First-principles data

Within r²SCAN, Zn₄AgRh (space group C2/m, no. 12) is found to have an absorption of a small sphere in water (400 to 700 nm) of 18 μm²/μm³ and an absorption of a small sphere in water (700 to 1350 nm) of 4.7 μm²/μm³.
Within r²SCAN, Al₂PtFe (space group Fm3̄m, no. 225) is found to have an absorption of a small sphere in water (400 to 700 nm) of 21 μm²/μm³ and an absorption of a small sphere in water (700 to 1350 nm) of 4.5 μm²/μm³.
Ag3IrBr8 (space group R-3m) was studied in r2SCAN+rVV10, where its absorption of a small sphere in water (400 to 700 nm) equals 5.8 μm²/μm³ and its absorption of a small sphere in water (700 to 1350 nm) equals 8.6 μm²/μm³.
Within r²SCAN, SnPt₂Pd₆ (space group C2/m, no. 12) is found to have an absorption of a small sphere in water (400 to 700 nm) of 17 μm²/μm³ and an absorption of a small sphere in water (700 to 1350 nm) of 3.6 μm²/μm³.
Within r²SCAN, Zn₂LaBaGe₂ (space group P3̄m1, no. 164) is found to have an absorption of a small sphere in water (400 to 700 nm) of 15 μm²/μm³ and an absorption of a small sphere in water (700 to 1350 nm) of 3.3 μm²/μm³.
Sc3Zr3PdTe2 (space group P-62m) was studied in r²SCAN, where its absorption of a small sphere in water (400 to 700 nm) equals 16 μm²/μm³ and its absorption of a small sphere in water (700 to 1350 nm) equals 4.2 μm²/μm³.
Within r²SCAN, AlPdRhHf (space group F4̄3m, no. 216) is found to have an absorption of a small sphere in water (400 to 700 nm) of 16 μm²/μm³ and an absorption of a small sphere in water (700 to 1350 nm) of 8.3 μm²/μm³.
InPd₂Mg (space group Fm3̄m, no. 225) was studied in r²SCAN, where its absorption of a small sphere in water (400 to 700 nm) equals 40 μm²/μm³ and its absorption of a small sphere in water (700 to 1350 nm) equals 1.4 μm²/μm³.